PBE0-D3(BJ) predicts that the gas-phase reaction InEt3 → InEt2 + Et has an In-L bond length in the reactant (L = leaving ligand, bound through C) of 2.179 Å, a sum of Wiberg-Mayer bond orders to the leaving ligand of 0.83, a relaxed bond force constant k_relaxed for the bond that dissociates of 174 N/m, a net Bader charge on the leaving group in the reactant of -0.40 e and an electronic dissociation energy with fragments kept at their geometries in the reactant of 276 kJ/mol. PBE0-D3(BJ) gives the gas-phase reaction InMe2(NEtMe) → InMe(NEtMe) + Me an In-L bond length in the reactant (L = leaving ligand, bound through C) of 2.149 Å, a sum of Wiberg-Mayer bond orders to the leaving ligand of 0.86, a relaxed bond force constant k_relaxed for the bond that dissociates of 194 N/m, a net Bader charge on the leaving group in the reactant of -0.38 e and an electronic dissociation energy with fragments kept at their geometries in the reactant of 308 kJ/mol. PBE0-D3(BJ) predicts that the gas-phase reaction In(iBu)Cl2 → InCl2 + iBu has an In-L bond length in the reactant (L = leaving ligand, bound through C) of 2.149 Å, a sum of Wiberg-Mayer bond orders to the leaving ligand of 0.86, a relaxed bond force constant k_relaxed for the bond that dissociates of 184 N/m, a net Bader charge on the leaving group in the reactant of -0.21 e and an electronic dissociation energy with fragments kept at their geometries in the reactant of 285 kJ/mol. PBE0-D3(BJ) gives the gas-phase reaction InMe2(NH2) → InMe(NH2) + Me an In-L bond length in the reactant (L = leaving ligand, bound through C) of 2.149 Å, a sum of Wiberg-Mayer bond orders to the leaving ligand of 0.86, a relaxed bond force constant k_relaxed for the bond that dissociates of 194 N/m, a net Bader charge on the leaving group in the reactant of -0.38 e and an electronic dissociation energy with fragments kept at their geometries in the reactant of 307 kJ/mol. PBE0-D3(BJ) gives the gas-phase reaction InMe2F → InMeF + Me an In-L bond length in the reactant (L = leaving ligand, bound through C) of 2.132 Å, a sum of Wiberg-Mayer bond orders to the leaving ligand of 0.86, a relaxed bond force constant k_relaxed for the bond that dissociates of 201 N/m, a net Bader charge on the leaving group in the reactant of -0.33 e and an electronic dissociation energy with fragments kept at their geometries in the reactant of 300 kJ/mol. PBE0-D3(BJ) predicts that the gas-phase reaction InMe2(CF3) → InMe(CF3) + Me has an In-L bond length in the reactant (L = leaving ligand, bound through C) of 2.145 Å, a sum of Wiberg-Mayer bond orders to the leaving ligand of 0.87, a relaxed bond force constant k_relaxed for the bond that dissociates of 195 N/m, a net Bader charge on the leaving group in the reactant of -0.36 e and an electronic dissociation energy with fragments kept at their geometries in the reactant of 305 kJ/mol. PBE0-D3(BJ) predicts that the gas-phase reaction InMe2(iBu) → InMe2 + iBu has an In-L bond length in the reactant (L = leaving ligand, bound through C) of 2.180 Å, a sum of Wiberg-Mayer bond orders to the leaving ligand of 0.83, a relaxed bond force constant k_relaxed for the bond that dissociates of 173 N/m, a net Bader charge on the leaving group in the reactant of -0.38 e and an electronic dissociation energy with fragments kept at their geometries in the reactant of 289 kJ/mol. PBE0-D3(BJ) gives the gas-phase reaction InH3(C2H4) → InH3 + C2H4 an In-L bond length in the reactant (L = leaving ligand, bound through C) of 2.816 Å, a sum of Wiberg-Mayer bond orders to the leaving ligand of 0.27, a net Bader charge on the leaving group in the reactant of 0.06 e and an electronic dissociation energy with fragments kept at their geometries in the reactant of 45 kJ/mol.